Simulation summary

Within SevenNet-0+D3(BJ) (machine-learned potential), ilmenite-type MgSnO3 (R-3) (-1.5% biaxial strain in the (0001) plane) is found to have an energy relative to the unstrained cell of 5.012 meV/atom and a mean in-plane stress, positive in tension of -4.720 GPa.
HfZrV2Si2Ge2 (#25) (uniaxial ε_[001] = -2.25%, ε⊥ = 0) was studied in PBEsol (remark: doubtful), where its energy relative to the unstrained cell equals 3.928 meV/atom.
Within PBEsol, ordered Ge0.25Si0.75 (#160) ((0001) plane strained biaxially by -1.2%) is found to have an energy relative to the unstrained cell of 3.951 meV/atom and a mean in-plane stress, positive in tension of -2.568 GPa.
Within PET-OMat-S (machine-learned potential), ordered Ta0.2Nb0.8N (#187) (uniaxial [11-20] strain of +2%) is found to have an energy relative to the unstrained cell of 6.759 meV/atom and a uniaxial stress, positive in tension of 9.641 GPa.
Within MACE-MPA-0 (machine-learned potential), OsFeNi6 (#12) (under biaxial strain of +3% in the (001) plane, other dimensions fixed) is found to have an energy relative to the unstrained cell of 31.97 meV/atom and a mean in-plane stress, positive in tension of 13.57 GPa.
Within PBEsol, InGaAl4N6 (#8) ((100) plane strained biaxially by -0.8%) is found to have an energy relative to the unstrained cell of 1.617 meV/atom and a mean in-plane stress, positive in tension of -2.743 GPa.
Within optB88-vdW, Sb2Te3 (#166) ((0001) plane strained biaxially by +2%) is found to have an energy relative to the unstrained cell of 5.081 meV/atom and a mean in-plane stress, positive in tension of 1.164 GPa.
Within PBEsol, a 2D slab of SnS2 (in-plane strain: +3%, biaxial) is found to have an energy relative to the unstrained cell of 18.19 meV/atom and a mean in-plane stress, positive in tension of 2.409 N/m.
Within SevenNet-l3i5 (machine-learned potential), LuAl3O6 (R3) (+1.5% biaxial strain in the (11-20) plane) is found to have an energy relative to the unstrained cell of 4.402 meV/atom and a mean in-plane stress, positive in tension of 4.718 GPa.
willemite-II Si3N4 (#220) (uniaxial [001] strain of +1.5%) was studied in GFN1-xTB (tight binding), where its energy relative to the unstrained cell equals 1.432 meV/atom and its uniaxial stress, positive in tension equals 2.969 GPa.
Within SevenNet-0 (machine-learned potential), TiTaO4 (I-4m2) (+3% uniaxial strain along [100], other dimensions held) is found to have an energy relative to the unstrained cell of 9.362 meV/atom and a uniaxial stress, positive in tension of 7.880 GPa.
monoclinic BaBiO3 (C2/m) (+3.38% shear strain between [100] and [010]) was studied in PBE, where its energy relative to the unstrained cell equals 2.247 meV/atom and its shear stress equals 1.236 GPa.
Within PET-OMat-S (machine-learned potential), colquiriite LiCaAlF6 ((0001) plane strained biaxially by +0.75%) is found to have an energy relative to the unstrained cell of 0.437 meV/atom and a mean in-plane stress, positive in tension of 0.761 GPa.
Within PET-OMAD-S (machine-learned potential), ordered Ge0.25Si0.75O2 (#143) ((0001) plane strained biaxially by -1.5%) is found to have an energy relative to the unstrained cell of 1.417 meV/atom and a mean in-plane stress, positive in tension of -0.958 GPa.
Within PBE, Tl2TaNbO6 (#123) (uniaxial [110] strain of +2%) (remark: doubtful: it includes the strain energy of another functional's geometry) is found to have an energy relative to the unstrained cell of 0.039 meV/atom.
MgZn2O3 (Cmc21) (+0.8% uniaxial strain along [010]) was studied in rigid-ion Morse (force field), where its energy relative to the unstrained cell equals 0.224 meV/atom and its uniaxial stress, positive in tension equals 0.773 GPa.
Within AM05, SnGeSi10 (#8) ((100) plane strained biaxially by -2%) is found to have an energy relative to the unstrained cell of 10.91 meV/atom and a mean in-plane stress, positive in tension of -4.162 GPa.
Within MACE-MPA-0 (machine-learned potential), BaTiO3 (#38) (uniaxial [010] strain of +3%) is found to have an energy relative to the unstrained cell of 5.289 meV/atom and a uniaxial stress, positive in tension of 3.884 GPa.
GeC5Si2 (#8) (uniaxial [100] strain of +1%) was studied in r2SCAN, where its energy relative to the unstrained cell equals 1.716 meV/atom and its uniaxial stress, positive in tension equals 5.915 GPa.
Within r2SCAN, Mo4AlC3 (#194) (uniaxial [11-20] strain of -3%) (remark: doubtful) is found to have an energy relative to the unstrained cell of 9.498 meV/atom.
Within PET-OMAD-S (machine-learned potential), ScGaN2 (P3m1) (+3% biaxial strain in the (11-20) plane, other dimensions held) is found to have an energy relative to the unstrained cell of 23.59 meV/atom and a mean in-plane stress, positive in tension of 9.315 GPa.
TiTa2NbO8 (#71) (uniaxial [100] strain of +2%) was studied in PET-OMat-S (machine-learned potential), where its energy relative to the unstrained cell equals 2.413 meV/atom and its uniaxial stress, positive in tension equals 3.230 GPa.
CdFeSe2 (Cm) (+3% shear strain between [001] and [010]) was studied in SevenNet-0 (machine-learned potential) (remark: doubtful), where its energy relative to the unstrained cell equals 0.733 meV/atom and its shear stress equals 0.339 GPa.
Within PBE+D3(BJ), B1 KF (under biaxial strain of +3.6% in the (111) plane, other dimensions fixed) is found to have an energy relative to the unstrained cell of 9.090 meV/atom and a mean in-plane stress, positive in tension of 2.272 GPa.
A sheet of GeSb2STe3 (-1.6% uniaxial strain along a shortest lattice vector) was studied in MACE-MPA-0 (machine-learned potential), where its energy relative to the unstrained cell equals 1.121 meV/atom and its uniaxial stress, positive in tension equals -1.024 N/m.
Within PBEsol, In6Se7 (P21/m) (+0.8% biaxial strain in the (001) plane) is found to have an energy relative to the unstrained cell of 0.722 meV/atom and a mean in-plane stress, positive in tension of 0.583 GPa.
ordered Ge0.2Si0.8 (#166) ((0001) plane strained biaxially by -1%) was studied in GFN1-xTB (tight binding), where its energy relative to the unstrained cell equals 2.480 meV/atom and its mean in-plane stress, positive in tension equals -1.805 GPa.
Within PBE, high quartz (SiO2) (under biaxial strain of +3% in the (10-10) plane, other dimensions fixed) (remark: doubtful) is found to have an energy relative to the unstrained cell of 22.70 meV/atom.
Within PBEsol, zinc-blende SiGe (F-43m) (-0.8% biaxial strain in the (001) plane) is found to have an energy relative to the unstrained cell of 1.386 meV/atom and a mean in-plane stress, positive in tension of -1.245 GPa.
Within PET-MAD-S 1.6 (machine-learned potential), a 2D slab of NbW2S6 (-2.4% uniaxial strain along the shortest lattice vector) is found to have an energy relative to the unstrained cell of 6.471 meV/atom and a uniaxial stress, positive in tension of -2.911 N/m.
Within PBE, Ca2MgPbGe2 (#115) (under biaxial strain of +2.4% in the (110) plane, other dimensions fixed) is found to have an energy relative to the unstrained cell of 8.796 meV/atom and a mean in-plane stress, positive in tension of 1.928 GPa.
Within LDA, HfTi3AlN3 (#164) (uniaxial [0001] strain of +1%) is found to have an energy relative to the unstrained cell of 1.060 meV/atom and a uniaxial stress, positive in tension of 3.304 GPa.